DFT results

When WNa4Se4S (P3, No. 143) is calculated with r²SCAN, the formation energy is -0.92 eV/atom.
When IrVO3 (P-31m) is calculated with r²SCAN, the formation energy is -1.80 eV/atom.